Calculated properties

formula; space group; system; method; remark; calculated direct band gap [eV]; experimental value
aktashite (As4Cu6Hg3S12); -; uniaxial [0001] strain of -2%; HSEsol; -; 1.307; -
NaH; Fm-3m; +2.4% uniaxial strain along [001], other dimensions held; HSE06@PBE; -; 5.744; -
F6LiP; R-3; -; HSE06@PBE; -; 10.44; -
Heusler TiFe2Sn; Fm-3m; -; rSCAN; -; 0.401; -
ordered W0.5Mo0.5O3; Cmmm; external pressure of 5 GPa; WC; doubtful: the gap is so narrow that the bands may be crossed or inverted; 0.032; -
GeO6Si2; C222; uniaxial [010] strain of +3%; PBE0@PBE; -; 7.303; -
Li2Co3NbO8; R-3m; -3% uniaxial strain along [1-100]; r²SCANh; -; 2.820; -
15R-CSi; -; (0001) biaxial strain, ε∥ = +1%, ε⊥ = 0; GGA-PBEsol; -; 3.137; unstrained CSi (cubic, F-43m): smallest direct gap = 6.0 eV (300 K)
Mg2SSe; P3m1; -; r²SCAN; -; 3.537; -
O2PbZn; P4mm; -3% [100] uniaxial strain, lateral dimensions fixed; rev-vdW-DF2; -; 1.742; -
O6Si2Ti; C222; at the lattice parameters of Si2GeO6; r²SCAN+rVV10; -; 4.941; -
Hg2ZnTe3; C2; +2% biaxial strain in the (001) plane, other dimensions held; PBE0@PBE; -; 1.981; -
Na2GeO3; Cmc21; +0.75% biaxial strain in the (001) plane; HSE06@PBE; -; 5.026; -
ordered SnS1.5Se0.5; P3m1; -; PBE0@PBE; -; 2.462; -
Mo2SSeTe2; P3m1; -2% biaxial strain parallel to (0001); LDA; doubtful: the gap is so narrow that the bands may be crossed or inverted; 0.702; -
AsI3; R-3; uniaxial [1-100] strain of +1%; PBE0@PBE; -; 3.551; -